With r²SCAN, we obtain for Gd3WB7 in Cmcm (remark: metallic, and in good metals electrons carry most of the heat) a bulk over shear modulus of 1.18, a longitudinal sound speed of 6.30 km/s, a transverse sound speed of 3.97 km/s, a mean sound speed of 4.37 km/s, a Debye temperature of 565 K and a minimum lattice thermal conductivity of 1.5 W/(m K).